First-principles data

1T-TiSe₂ (P3̄m1) | rev-vdW-DF2 | average DOS within approximately ±0.2 eV of the Fermi level 0.335 states/eV per atom | average Fermi velocity 3.755 10⁵ m/s
TiVN₂ (R3̄m) | optPBE-vdW | average DOS within approximately ±0.2 eV of the Fermi level 0.579 states/eV per atom | average Fermi velocity 4.399 10⁵ m/s
BaPtCdGa₂ (I4̄m2), -2.25% uniaxial strain along [110], other dimensions held | r²SCAN | average DOS within approximately ±0.2 eV of the Fermi level 0.622 states/eV per atom | elastic strain energy 3.136 meV/atom | axial stress under uniaxial loading (tensile positive) -1.990 GPa
FeCo₂PtN (P4/mmm), at 3 GPa | LDA | average DOS within approximately ±0.2 eV of the Fermi level 0.957 states/eV per atom | spin polarisation near the Fermi level -48.40 % | largest local spin magnetic moment μ_spin 2.427 μ_B